formula  case  theory  remark  transition level above valence band of amorphous Si3N4 (+1/0) [eV]  transition level below conduction band of amorphous Si3N4 (+1/0) [eV]  transition level above valence band of amorphous SiO2 (+1/0) [eV]  transition level below conduction band of amorphous SiO2 (+1/0) [eV]
dangling-bond center on nitrogen bonded to two silicon atoms in the interfacial region of SiO2 on Si3N4  z = 6.0 Å into amorphous Si3N4, with z = 0 at interface 2  hybrid DFT (HSE06)  one site in one model; the glass itself may hold the carrier; this method missed its lab check  0.17  4.27  2.51  4.96